DFT (LDA) predicts that LiKSO4 (space group I-4, tetragonal) has an electron effective mass of 0.62 m0. DFT (PBEsol) gives SrMgNH (space group R3m, rhombohedral) (remark: doubtful: the cell is unstable against strain in DFT) an elastic constant C11 of 115.6 GPa, an elastic constant C12 of 53.40 GPa, an elastic constant C13 of 19.47 GPa, an elastic constant C33 of 80.72 GPa and an elastic constant C44 of -6.57 GPa.